Within r2SCAN, YSc2Zr2N5(201) surface [C2/m, monoclinic] is found to have a specific surface energy of 1.42 J/m^2.

Aurivillius-phase Bi2W2O9(110) surface [Pbcn, orthorhombic] was studied in r2SCAN (remark: perhaps lowered by a distortion), where its specific surface energy equals 0.63 J/m^2.

tellurium dioxide(106) surface [Pbca, orthorhombic] was studied in r2SCAN+rVV10, where its specific surface energy equals 0.38 J/m^2.

Ru2ZnAs2(001) surface [P-4c2, tetragonal] was studied in r2SCAN (remark: may be polar), where its specific surface energy equals 1.49 J/m^2.

Within r2SCAN, TiSnF6(101) surface [P1, triclinic] is found to have a specific surface energy of 0.20 J/m^2.

Within r2SCAN, the (110) surface of ZnGaO(BO3) [Pnma, orthorhombic] is found to have a specific surface energy of 0.93 J/m^2.

A15 Mo3Ge(110) surface [Pm-3n, cubic] was studied in PBEsol, where its specific surface energy equals 2.67 J/m^2.

Within r2SCAN, the (001) surface of Pt2PI [P-4m2] is found to have a specific surface energy of 0.15 J/m^2.

Within r2SCAN+rVV10, the (100) surface of FeTiTe [F-43m] (no spin) is found to have a specific surface energy of 2.22 J/m^2.

Within r2SCAN+rVV10, ordered MgCuSn0.5Ge0.5(113) surface [P-4m2, tetragonal] is found to have a specific surface energy of 1.17 J/m^2.

Within r2SCAN, Ti2Sn3O10(150) surface [Pca21, orthorhombic] is found to have a specific surface energy of 1.35 J/m^2.

Within r2SCAN+rVV10, Y2RhIrTe2(103) surface [I-42d, tetragonal] is found to have a specific surface energy of 1.30 J/m^2.